Calculated properties

MoSi2/In2AsP(001) Schottky junction
functional: r2SCAN with HSE06 band edges
remark: this method failed a lab check: a barrier's change between two contacts on one III–V crystal; this method failed a lab check: a barrier's change between two nitrides or other such compounds on Si or Ge
n-SBH: -0.03 eV
p-SBH: 0.79 eV

substitutional La on the Ti site at the C49-TiSi2(021)/Si(110) interface, 1.19×10¹⁴ per cm²
functional: r2SCAN meta-GGA
remark: the contact is strongly strained; an idealized interface; this method failed its lab check
ΔE_seg from C49-TiSi2: -3.31 eV

In0.6875Al0.3125As0.1875P0.8125/In0.125Al0.875As0.8125P0.1875 heterojunction, strained to GaAs (001)
functional: HSE06+SOC
electron barrier from In0.6875Al0.3125As0.1875P0.8125 into In0.125Al0.875As0.8125P0.1875: -0.045 eV
hole barrier from In0.6875Al0.3125As0.1875P0.8125 into In0.125Al0.875As0.8125P0.1875: 0.066 eV
calculated band gap of In0.6875Al0.3125As0.1875P0.8125: 1.905 eV
calculated band gap of In0.125Al0.875As0.8125P0.1875: 1.926 eV

WSe2 on CdI2
functional: r2SCAN+rVV10 with HSE06 band edges
electron barrier from CdI2 into WSe2: 0.039 eV

cubic SrTiO3(110)/rhombohedral perovskite PrAlO3(10-14)
functional: r2SCAN+rVV10 with HSE06 band edges
remark: 4f levels left out
hole barrier from SrTiO3 into PrAlO3: 0.07 eV
electron barrier from PrAlO3 into SrTiO3: -2.04 eV

tetragonal BaS3(100)/hexagonal CdS(10-10)
functional: r2SCAN+rVV10 with HSE06 band edges
hole barrier from BaS3 into CdS: 0.48 eV
electron barrier from CdS into BaS3: 0.74 eV

Pt(001)–Si-terminated La2SiO5(010) interface
functional: r2SCAN+rVV10 with HSE06 band edges
n-SBH: 3.05 eV

tetragonal LaCuOS(001)/monoclinic La2Si2O7(001)
functional: r2SCAN+rVV10 with HSE06 band edges
hole barrier from LaCuOS into La2Si2O7: 2.63 eV
electron barrier from La2Si2O7 into LaCuOS: -1.46 eV

tetragonal TiAl3(101) on rhombohedral InSe(0001)
functional: r2SCAN+rVV10 with HSE06 band edges
remark: this method failed a lab check: a barrier's change between two metals on one substrate
n-SBH: 0.61 eV
p-SBH: 0.52 eV

B3 BeTe(110)/tetragonal AlInP2(112) [zincblende (110)]
functional: HSE06 hybrid DFT
remark: not checked against measurements
hole barrier from BeTe into AlInP2: 0.47 eV
electron barrier from AlInP2 into BeTe: 0.67 eV

tetragonal SnO2(100) covered by Cu3Au-type VIr3(110)
functional: r2SCAN+rVV10
remark: this method failed a lab check: work of separation
work of separation: 2.68 J/m^2

substitutional Sn on Ge or Si sites at the Si/Si0.75Ge0.25(001) heterointerface, 0.41×10¹⁴ per cm²
functional: r2SCAN meta-GGA
remark: the alloy is an ordered stand-in
segregation energy E_seg from the Si0.75Ge0.25 interior: -0.01 eV
interfacial segregation energy (Si bulk reference): -0.02 eV
band offset shift (Si − Si0.75Ge0.25): 0.00 eV

TiSi/Si(111) Schottky junction, with interfacial Pt
functional: r2SCAN meta-GGA
interfacial energy γ: 0.91 J/m^2

cubic RuSi(100) covered by α-Co2Si(001)
functional: r2SCAN+rVV10
shortest distance across the interface: 2.12 angstrom
interface dipole Δ: -0.01 eV

Ti5Si3/Si(100) Schottky junction, with interfacial Li
functional: r2SCAN with HSE06 band edges
remark: this method failed its lab check
n-SBH: 0.29 eV
p-SBH: 0.83 eV

Pmn21 Cu2MgSiS4(010) on Pnma Ca2Si(001)
functional: r2SCAN+rVV10 with HSE06 band edges
hole barrier from Cu2MgSiS4 into Ca2Si: -1.63 eV
electron barrier from Ca2Si into Cu2MgSiS4: 0.80 eV

Rh on InP(001)
functional: r2SCAN with HSE06 band edges
remark: this method failed a lab check: a barrier's change between two contacts on one III–V crystal; this method failed a lab check: a barrier's change between two nitrides or other such compounds on Si or Ge
n-SBH: 0.49 eV
p-SBH: 0.84 eV
measured: Rh on InP: Schottky barrier for holes 0.81 eV (in hydrogen)

a-Ga2O3 on Ge
functional: dielectric-dependent PBE0
remark: a learned potential made the glass; this method failed its lab check
calculated band gap of the dielectric: 4.686 eV

Co(0001)–rutile-structured TiO2(110) interface
functional: r2SCAN+rVV10
equilibrium interfacial distance d0: 1.55 angstrom

GaAs0.25Sb0.75/ZnTe on ZnTe(110)
functional: HSE06+SOC
hole barrier from GaAs0.25Sb0.75 into ZnTe: 0.701 eV
calculated band gap of GaAs0.25Sb0.75: 0.311 eV
calculated band gap of ZnTe: 1.989 eV

t-HfO2(001)/hexagonal Na3As(0001)
functional: r2SCAN+rVV10 with HSE06 band edges
hole barrier from HfO2 into Na3As: -4.78 eV
electron barrier from Na3As into HfO2: 0.81 eV

trigonal Si3N4(10-10) covered by CuAu-I-type MnPt(110)
functional: r2SCAN+rVV10
shortest distance across the interface: 1.90 angstrom
interface dipole Δ: -1.79 eV

AgMg(110)–PtCoO2(01−12) interface
functional: r2SCAN+rVV10
remark: this method failed its lab check
work of separation: 2.25 J/m^2
work of adhesion Wad (at most 2γ_metal): 2.18 J/m^2
contact angle θ: 0 degrees

rhombohedral La4Ti3O12(01-12)/tetragonal MgF2(101)
functional: r2SCAN+rVV10 with HSE06 band edges
hole barrier from La4Ti3O12 into MgF2: 2.26 eV
electron barrier from MgF2 into La4Ti3O12: -2.88 eV